Calculated properties

According to HSE06 on r²SCAN geometries, Ni diffusing interstitially in hexagonal TiB2 (P6/mmm, no. 191) (remark: not checked against measurements; a hybrid on so coarse a k-mesh is unreliable in a metal) has a barrier to migration parallel to the (001) plane of 0.36 eV.